RhCo5 [P-62m] / DFT-PBEsol / bulk modulus B0: 241 GPa
Ag7Pd2 [I4/mmm] / PET-OMat-S (machine-learned potential) / bulk modulus B0: 101 GPa